First-principles data

crystal; space group; system; theory; remark; result
fluorinated rutile SnO₂(110) slab with 9.3 surface F per nm²; -; top Sn atom (originally bonded to 5 O and 1 F) carrying 1 acac (the surface has 1 F fewer), simulation cell with a 1.29 nm² cross-section parallel to the surface; r²SCAN+rVV10; sensitive to the slab's thickness; "q_Bader(Sn) 2.64 e; net Bader charge of all ligands -0.51 e; Sn atom outward displacement -0.02 Å; bond length from the Sn atom to its nearest bonded surface atom 2.06 Å; remaining back-bond count of the Sn atom to the surface 5"
α-As₂Te₃; C2/m; Sn on the Te site, Wyckoff letter i, multiplicity 4, bonded to 3 As, mean bond length 2.80 Å; r²SCAN+rVV10; -; "QTAIM charge of the Sn atom with the defect in the 0 charge state 0.59 e; QTAIM charge of the Sn atom with the defect in the -1 charge state 0.58 e; QTAIM charge of the Sn atom with the defect in the -2 charge state 0.47 e"
Al₅O₁₂Y₃ garnet; -; Sn on the Y site; r2SCAN; -; "QTAIM charge of the Sn atom with the defect in the +1 charge state 2.53 e; QTAIM charge of the Sn atom with the defect in the -1 charge state 1.44 e"
GaSb; -; Sn on the Sb site; r²SCAN+rVV10; -; QTAIM charge of the Sn atom with the defect in the -1 charge state -0.05 e
alpha-Al₂O₃; -; Sn on the Al site; r2SCAN; -; "QTAIM charge of the Sn atom with the defect in the +1 charge state 2.60 e; QTAIM charge of the Sn atom with the defect in the -1 charge state 1.47 e"
cristobalite-like GeSe₂; I4̄2d; Sn on the Ge site; r²SCAN+rVV10; -; "QTAIM charge of the Sn atom with the defect in the 0 charge state 1.26 e; QTAIM charge of the Sn atom with the defect in the -2 charge state 0.93 e"
(001) SnF₄; -; top Sn atom (originally bonded to 6 F) carrying 1 NH3, simulation cell with a 1.65 nm² cross-section parallel to the surface; r²SCAN+rVV10; -; "q_Bader(Sn) 2.79 e; net Bader charge of all ligands 0.26 e; Sn atom outward displacement 0.02 Å; bond length from the Sn atom to its nearest bonded surface atom 2.07 Å; remaining back-bond count of the Sn atom to the surface 5"
OZn; -; Sn on the Zn site; r2SCAN; -; QTAIM charge of the Sn atom with the defect in the +2 charge state 2.39 e
beta-Ga₂O₃; C2/m; Sn on the Ga site, Wyckoff letter i, multiplicity 4, bonded to 6 O, mean bond length 2.00 Å; r2SCAN; -; QTAIM charge of the Sn atom with the defect in the +1 charge state 2.60 e